{"compound": "MgInGaSnN4", "space_group": "Pm", "method": "GW (G0W0@PBE)", "computed smallest direct gap [eV]": 1.177}
{"compound": "Hf2TiS3Se3", "space_group": "Cm", "system": "-0.75% (001) biaxial strain", "method": "HSE06", "computed smallest direct gap [eV]": 0.991}
{"compound": "NaBiSn2O6", "space_group": "P4mm", "system": "at 4.5 GPa", "method": "PBE", "computed smallest direct gap [eV]": 1.941}
{"compound": "ZrTi3O8", "space_group": "C222", "system": "(010)-plane biaxial strain: +2.4%, cell clamped out of plane", "method": "PBE", "computed smallest direct gap [eV]": 2.124}
{"compound": "Bi3SbTe6", "system": "nanosheet, uniaxial strain ε_xx = -1.2%, x ∥ shortest lattice vector", "method": "HSE06@PBE", "computed smallest direct gap [eV]": 1.593}
{"compound": "HfTi3O8", "space_group": "Immm", "system": "+2.25% biaxial strain in the (001) plane", "method": "HSE06", "computed smallest direct gap [eV]": 3.599}
{"compound": "Ba3ZrHf2O9", "space_group": "P4/mmm", "system": "with the lattice vectors of Ba3ZrTi2O9", "method": "HSE06", "computed smallest direct gap [eV]": 5.130}
{"compound": "NaAg3I4", "space_group": "P-43m", "method": "r²SCAN", "computed smallest direct gap [eV]": 2.247}